First-principles data

r2SCAN+rVV10 predicts that the band of the antisymmetric C-H stretch of CH3 bonded to N (the lower in wavenumber of 2 such; 9 modes per cell) at the reacting site after the step Si-H* + Hf(NMe2)4 → Si-Hf(NMe2)3* + HNMe2 on H-passivated Si$_{0.5}$Ge$_{0.5}$(100)-2×1 surface with one H atom per dimer atom (1.2 nm² cell) (remark: one random arrangement of the alloy; the product may have lower forms) has a harmonic wavenumber of the band's lowest mode of 2981 cm-1 and a harmonic wavenumber of the band's highest mode of 3013 cm-1.

PBEsol (partly with r2SCAN force constants) + T-matrix and Boltzmann transport gives a Sb-on-Ga substitution (SbGa) in beta-Ga$_2$O$_3$ (octahedral Ga site, charge +2, no free-carrier scattering, 1e20 defects/cm³, axes b < c < a) (remark: the same calculation in r2SCAN missed its lab check on dopants that give free carriers; the defect's scattering is probably a little low) a lattice thermal conductivity at 300 K (along a) of 11.8 W/(m K), a lattice thermal conductivity at 300 K (along b) of 19.3 W/(m K) and a lattice thermal conductivity at 300 K (perpendicular to a and b) of 15.5 W/(m K).

HSE06 ΔSCF on r2SCAN+rVV10 geometries predicts that a surface In atom (bonded to 3 P, and to N of the adsorbate; 0.1 Å below the adsorbate-free surface's top heavy atom; one of 2 alike) beside the adsorbed product of the step Hf(NMe2)4 → Hf(NMe2)3* + NMe2* on clean (110) surface of InP (coverage 0.68 per nm²) (remark: its lab check passed, but had no case like this; the product may have lower forms) has a core-level In 3d5/2 binding-energy shift (relative to the substrate's own line) of -0.26 eV.

transition-state theory on rev-vdW-DF2//r2SCAN+rVV10 predicts that the reaction [C2H3O2]* + WF6 → F* + [C2H3O2]WF5 at a full inhibitor layer of acetic acid (bound by AcOH + OH* → C2H3O2* + H2O; 3.4 per nm²), less one molecule per cell, on amorphous SiO$_2$ film surface with an areal OH density of 4.1/nm² (1.45 nm² cell, gas at 10 Pa) (remark: not checked against measurements; an unconfirmed saddle; one patch of a glass that a learned potential made; the slab has a lower form; with estimated vibrations) has a log10 of the rate constant of the reaction from the adsorbed state in s⁻¹ (400 °C) of 3.9.

HSE06 (partly with r2SCAN force constants) + T-matrix and Boltzmann transport predicts that a vanadium-on-Ga substitution in GaP (neutral, 2 unpaired electrons, 1e20 defects/cm³) (remark: the same calculation in r2SCAN missed its lab check; leaves out scattering by the defect's spin or reorientation; from a small supercell, whose images affect the defect strongly) has a reduction of the lattice thermal conductivity at 300 K of 38 % and an added thermal resistivity at 300 K of 5.5 m K/kW.

transition-state theory on optB88-vdW//r2SCAN+rVV10 predicts that tetrakis(tert-butoxo)hafnium adsorbed on a full inhibitor layer of (dimethylamino)trimethylsilane (bound by SiMe3(NMe2) → SiC5H14N* + ½ H2; 1.9 per nm²) on bare Ru(0001) (1.57 nm² cell, gas at 10 Pa) (remark: not checked against measurements; with estimated vibrations) has a log10 of the equilibrium fractional coverage by the intact molecule, ignoring reactions (250 °C) of -10.3.

LAK + Boltzmann transport predicts that fcc Rh(100) with one adsorbed F atom per cell (116 Å² surface cell) (remark: the same calculation in r2SCAN missed its lab check) has a diffuseness 1 - p of electron scattering (share of drift momentum lost, 0 if specular) of 0.539, an added resistivity times thickness per surface of a thick film of 3.56 μΩ cm nm, a diffuse-scattering cross-section per defect of 11.5 Å² and a rise in resistivity times thickness over the clean surface's, scaled to one defect per nm² of 0.76 μΩ cm nm.

PBE0-D3(BJ)/SMD//B3LYP-D4 gives the combined attack of HF and H$_3$O⁺ on a GaF$_2$(H$_2$O)-OGa(OH)$_2$(H$_2$O) cluster representing Ga$_2$O$_3$ with Ga–O bond rupture in aqueous medium (3 further explicit waters, etchant at 1 mol/L, its parts already together, a path on which the metal first binds the new group) (remark: this method missed its lab check; the change with temperature is unreliable; the metal has fewer neighbors than in many solids, so may react far more easily than its film; the metal may hold too few waters; ωB97M-V's barriers on metals are below measured ones; forms with a further bridge, which can be much lower, were left out) a log10 of the Eyring rate per bond in s⁻¹ (80 °C, 1 mol/L of preassociated etchant) of 7.7.